Computed values

We ran HSE06 on SrGa2O4 (space group P21) and found that its min. optical phonon freq. at Γ (imag. as negative) is 64.42 1/cm.
When Ca3WO6 (space group P21/c) (+2.4% biaxial strain in the (100) plane) is calculated with HSE06, the min. optical phonon freq. at Γ (imag. as negative) is 69.01 1/cm.
When ordered PtSe₁.₂Te₀.₈ (space group P3m1, no. 156) (uniaxial strain ε = +2.25% along [112̄0]) is calculated with r2SCAN+D3(BJ), the min. optical phonon freq. at Γ (imag. as negative) is 21.54 1/cm.
We ran rVV10 on ordered Hf₀.₅Ti₀.₅Se₂ (space group P2/m, no. 10) and found that its min. optical phonon freq. at Γ (imag. as negative) is -82.91 1/cm.